Simulation summary

## I4/mmm ZrH2(112) on P63mc AlN(11-20)
r2SCAN+rVV10 with HSE06 band edges results
remark: this method failed a lab check: a barrier's change between two metals on one substrate
n-type barrier height: 2.22 eV
p-type barrier height: 3.43 eV

## C1 Re1 V2 (space group P6_3/mmc, #194)
r²SCAN results
volume per atom: 12 Å³/atom

## YPaC2 (space group I41/amd)
r²SCAN results
volume per atom: 17 Å³/atom

## β-(AlxGa1−x)2O3 (x = 0.25)/β-(AlxGa1−x)2O3 (x = 0.75), pseudomorphic on β-Al0.25Ga1.75O3(010)
a dielectric-dependent hybrid + spin-orbit coupling results
remark: this method failed a lab check: barrier for holes
valence band lineup (β-Al0.5Ga1.5O3 measured from β-Al1.5Ga0.5O3): 0.199 eV

## In0.3125Ga0.6875As0.375Sb0.625/In0.1875Al0.8125As0.125Sb0.875, pseudomorphic on InAs(001)
HSE06 + spin-orbit coupling results
conduction band lineup (In0.1875Al0.8125As0.125Sb0.875 measured from In0.3125Ga0.6875As0.375Sb0.625): 0.841 eV
valence band lineup (In0.3125Ga0.6875As0.375Sb0.625 measured from In0.1875Al0.8125As0.125Sb0.875): 0.223 eV
computed bandgap of In0.3125Ga0.6875As0.375Sb0.625: 0.308 eV
computed bandgap of In0.1875Al0.8125As0.125Sb0.875: 1.37 eV

## CdF2(111)/SnO2(100)
r2SCAN+rVV10 results
interfacial work of separation: 1.51 J/m²
shortest interfacial contact distance: 2.05 Å
interfacial dipole energy: -1.26 eV

## ScInTeO6 (space group P321)
r2SCAN+rVV10 results
modulus of rigidity: 73 GPa
elastic modulus (E): 191 GPa

## P-3m1 MgI2(0001) on Fd-3m Ge(111)
r2SCAN+rVV10 results
shortest interfacial contact distance: 3.78 Å

## hexagonal MoS2(0001) deposited on rhombohedral InSe(0001)
r2SCAN+rVV10 with HSE06 band edges results
valence band lineup (MoS2 measured from InSe): 0.160 eV
conduction band lineup (MoS2 measured from InSe): 0.482 eV

## BaSnF6(01-12) deposited on Lu2O3(110)
r2SCAN+rVV10 with HSE06 band edges results
valence band lineup (BaSnF6 measured from Lu2O3): -3.77 eV
conduction band lineup (BaSnF6 measured from Lu2O3): -1.73 eV

## C2 Hf3 Si1 (space group P6_3/mmc, #194), compare: mixture
LDA against the same mixture relaxed again results
LDA decomposition energy (compound minus competing-phase mixture): 36 meV/atom

## Cu2 Mg11 S12 (space group P-3m1, #164), partner: Ag(001)
r²SCAN results
adhesion work on the Ag(001) surface (r2SCAN meta-GGA): 1.19 J/m²
ratio of work of adhesion to work of cohesion for the interface with Ag(001) (DFT-r2SCAN): 0.60
r2SCAN interface energy with Ag(001): 0.51 J/m²

## Co1 Ta3 (space group P4/mmm, #123)
r²SCAN results
maximum local moment m_max: 1.58 Bohr magnetons
μ0M: 0.21 T
magnitude of the spin polarization at the Fermi level: 34 %
energy of the lowest non-ferromagnetic order relative to the ferromagnetic state: 15 meV per magnetic atom

## Mg(0001)/Al(111)
r2SCAN+rVV10 results
interfacial work of separation: 1.43 J/m²
shortest interfacial contact distance: 2.76 Å
work function difference (Mg minus Al): -0.265 eV

## Ir(110)/AlB2-type YSi2(10-11), fit 3
r2SCAN+rVV10 results
interfacial work of separation: 4.99 J/m²
shortest interfacial contact distance: 2.31 Å
work function difference (Ir minus YSi2): 0.775 eV

## tetragonal ZrO2(101) deposited on Zn2SnO4(101) [spinel (111)], fit 2
r2SCAN+rVV10 with HSE06 band edges results
valence band lineup (ZrO2 measured from Zn2SnO4): -0.888 eV
conduction band lineup (ZrO2 measured from Zn2SnO4): 1.99 eV